Computed values

1. γ′-O5V2 [Pnma], element: O: r²SCAN+U energy of a vacancy of O in a face 1.45 eV
2. Ga3NiO16V4 [P-1], element: O, u: Ni 0: r²SCAN+U with 0 eV on Ni energy of a vacancy of O in a face 0.42 eV